Q: What does r2SCAN give for SnLa2Si3Sb2 (Fmmm)?
A: The energy of formation is -0.28 eV per atom.

Task: estimate the rSCAN result for Ru2VMg (P4/mmm) (remark: doubtful: it includes the strain energy of another functional's geometry).
Answer: energy of formation -0.27 eV per atom

Task: estimate the PBEsol result for Ge7STe6 (R-3m).
Answer: energy of formation -0.11 eV per atom

Task: estimate the RPA@r2SCAN result for InKS2 (I-4m2).
Answer: energy of formation -1.19 eV per atom

Q: What does HSE06 give for ZnTi2Ge (P4/mmm)?
A: The energy of formation is -0.44 eV per atom.

Task: estimate the LDA result for IrKSe2 (R-3m).
Answer: energy of formation -0.67 eV per atom

Measurements on W2N (Fm-3m) find a formation enthalpy of -71.9 kJ/mol.
Task: estimate the r2SCAN result for W2N (Pnnm).
Answer: energy of formation -0.07 eV per atom

Q: What does r2SCAN+SOC give for CdRh2Pt (Cmmm)?
A: The energy of formation is -0.06 eV per atom.

Q: What does r2SCAN give for Cd4STe3 (Pmn2_1)?
A: The energy of formation is -0.62 eV per atom.

Q: What does r2SCAN give for V3TiC2 (P3m1)?
A: The energy of formation is -0.61 eV per atom.

Task: estimate the AM05 result for PtCo3Mo2 (P-6m2) (remark: doubtful: it includes the strain energy of another functional's geometry).
Answer: energy of formation 0.14 eV per atom

Task: estimate the optB88-vdW result for CuNa2RbO2 (Pnnm) (remark: doubtful: it includes the strain energy of another functional's geometry).
Answer: energy of formation -1.33 eV per atom

Q: What does PET-OMAD-S (machine-learned potential) give for Y6Zn4AlGa (C2/m)?
A: The energy of formation is -0.43 eV per atom.

Q: What does rev-vdW-DF2 give for Al2Pt2LuMg (P-3m1) (remark: doubtful: it includes the strain energy of another functional's geometry)?
A: The energy of formation is -0.93 eV per atom.

Q: What does r2SCAN give for Ba2Ca3Ge (R-3m)?
A: The energy of formation is -0.11 eV per atom.

Task: estimate the SCAN result for Cu2NiCa (R3m) (remark: doubtful: it includes the strain energy of another functional's geometry).
Answer: energy of formation -0.08 eV per atom

Task: estimate the r2SCAN+D3(BJ)-ATM+SOC result for Pd2La2GeAs (P-6m2).
Answer: energy of formation -1.21 eV per atom

Task: estimate the PBEsol result for InZn2CuSr (Imm2).
Answer: energy of formation -0.20 eV per atom

Task: estimate the LDA result for In3BiSe6 (Pm).
Answer: energy of formation -0.45 eV per atom

Q: What does r2SCAN+SOC give for PdTaGe2 (P4/nmm)?
A: The energy of formation is -0.23 eV per atom.

Task: estimate the HSE06 result for K2Tl3InBr6 (C2).
Answer: energy of formation -1.26 eV per atom

Task: estimate the HSE06 result for TaCaNO2 (P4mm).
Answer: energy of formation -2.44 eV per atom

Q: What does r2SCAN-L give for BaIrRhP2 (I-4m2)?
A: The energy of formation is -0.96 eV per atom.

Task: estimate the r2SCAN result for InCu4La (F-43m).
Answer: energy of formation -0.23 eV per atom

Task: estimate the r2SCAN+rVV10 result for InZnFe4Ti6 (I4/mmm).
Answer: energy of formation -0.19 eV per atom

Task: estimate the SCAN+rVV10 result for Zn2Sc (P-62m) (remark: doubtful: the cell isn't fully relaxed).
Answer: energy of formation -0.45 eV per atom

Q: What does PBEsol give for Co6WMo (Cmmm)?
A: The energy of formation is -0.04 eV per atom.

Task: estimate the MACE-MPA-0 (machine-learned potential) result for InAlZr8 (P4/m).
Answer: energy of formation -0.18 eV per atom

Task: estimate the LDA result for HfAuCl6 (P-1) (remark: doubtful: it includes the strain energy of another functional's geometry).
Answer: energy of formation -1.34 eV per atom

Q: What does r2SCAN give for Zn8S5Te3 (P3m1)?
A: The energy of formation is -0.76 eV per atom.

Task: estimate the rVV10 result for Ti4SnS5Se5 (P3m1).
Answer: energy of formation -1.06 eV per atom

Q: What does SevenNet-l3i5 (machine-learned potential) give for SrMg2As2O8 (R-3)?
A: The energy of formation is -2.09 eV per atom.